At the DFT-PBEsol level, the band of the bend of OH bonded to Si (mixed with the motion of the slab's own bonds; the 2nd highest in wavenumber of 3 such; one mode per cell) at the reacting site after the step O-H* + O-MoCl4* → (O)2MoCl3* + HCl (earlier: MoCl5 binds at O-H and loses Cl as HCl) on amorphous SiO2 with 4.1 OH per nm² (1.5 nm² cell) (remark: such values missed their lab check in r2SCAN+rVV10; one small patch, and a learned potential made the glass; another conformer than in r2SCAN+rVV10; the product may have lower forms) shows a harmonic vibrational wavenumber ν̃ of 828 cm^-1.
According to DFT-PBEsol, the band of the wag of SiH2 bonded to Ge and Si (one mode per cell) at the reacting site after the step Si2H6(g) → Si2H5* + H* (at two bonded surface atoms (bare Si and bare Ge)) on otherwise H-terminated Si(110) (cell area 1.3 nm²) (remark: the product may have lower forms) has a harmonic vibrational wavenumber ν̃ of 673 cm^-1.
According to RPBE, an interstitial F atom adjacent to a Si substitutional in alpha-Ge (at the measured lattice, charge -1, C3v symmetry, local vibrational mode: the 2nd highest of 2, 2-fold degenerate) (remark: the cell may be too small; may depend on the cell's size and k-points) has an ω_harm of 405 cm^-1.
At the rev-vdW-DF2 level, the band of the bend of OH bonded to two Hf (the 4th highest in wavenumber of 4 such; one mode per cell) at the reacting site after the step O-H* + MoO2Cl2 → O-MoO2Cl* + HCl on hydroxylated monoclinic HfO2(001) (bridging OH density 7.6 nm⁻²) (cell area 1.1 nm²) (remark: such values missed their lab check in r2SCAN+rVV10; the product may have lower forms) shows a harmonic vibrational wavenumber ν̃ of 687 cm^-1.
According to rev-vdW-DF2, the band of the antisymmetric C-H stretch of CH3 bonded to Ru and Si (2 modes per cell) at the reacting site before the step SiMe3* → SiMe2* + Me* (earlier: SiMe3(NMe2) dissociates at its bond to NMe2) on clean Ru(0001) (cell area 1.0 nm²) (remark: such values missed their lab check in r2SCAN+rVV10) has a harmonic band position averaged over modes with intensities as weights of 3013 cm^-1.
According to DFT-PBEsol, the band of the rock of NH2 bonded to Si (5 modes per cell) at the reacting site before the step Ru(dmbd)(CO)3 → Ru(dmbd)(CO)2* + CO (dmbd = 2,3-dimethylbutadiene) on NH2/NH-terminated β-Si3N4(0001) (6.0 NH2 nm⁻², 6.0 NH nm⁻²) (cell area 1.5 nm²) (remark: such values missed their lab check in r2SCAN+rVV10) has a harmonic band position averaged over modes with intensities as weights of 874 cm^-1.
At the r2SCAN+rVV10 level, the band of the symmetric C-H stretch of CH3 bonded to N (2 modes per cell) at the reacting site after the step SiMe2(NMe2)2 → SiMe2(NMe2)* + NMe2* on bare α-Al2O3(0001) (1.4 nm² cell) (remark: such values missed their lab check in r2SCAN+rVV10; other bonds also changed, which the equation doesn't show; the product may have lower forms) shows a harmonic band position averaged over modes with intensities as weights of 3003 cm^-1, a fundamental frequency in the Morse oscillator model of 2873 cm^-1 and a harmonic vibrational frequency upon H-to-D isotopic substitution of 2155 cm^-1.